DFT results

ZB InP, Bi_In, in the q = 0 charge state | r²SCAN (remark: such values missed their lab check, which had only other elements; one k-point can split like atoms by about 0.3 eV) | initial-state P 2p binding-energy shift from the perfect crystal (mean over 4 atoms 2.7 Å from the defect's centre): -0.08 eV | initial-state In 3d binding-energy shift from the perfect crystal (mean over 12 atoms 4.2 Å from the defect's centre): -0.01 eV | initial-state P 2p binding-energy shift from the perfect crystal (mean over 4 atoms 4.9 Å from the defect's centre): 0.03 eV